{"formula": "Hf2TaAl", "sg": "P4/mmm", "xc": "HISS", "calculated energy band gap [eV]": 0.00}